* orthorhombic ordered MgSc$_{2}$Sn$_{1.5}$Si$_{0.5}$ (No. 38): SCAN+rVV10 (remark: doubtful: it includes the strain energy of another functional's geometry) mixing energy relative to MgSc$_{2}$Sn$_{2}$ and MgSc$_{2}$Si$_{2}$ in the P4/mbm structure 21.82 meV per atom